DFT results

r²SCAN on HSE06 geometries run on wurtzite GaN in P63mc, Mn on Ga's site next to a vacancy of N, charge +1, spin 2, about Cs symmetry, nucleus: Ga with 4 N at 1.94 to 1.98 Å, 3.25 Å from the atom with the most spin (remark: the isotropic part lacks core polarization; in a test radical the isotropic part was over 25% off the all-electron value) finished: A_iso(⁶⁹Ga) = 23.1 MHz, anisotropic part (A∥ − a_iso)/2 of the ⁶⁹Ga hyperfine interaction = 1.01 MHz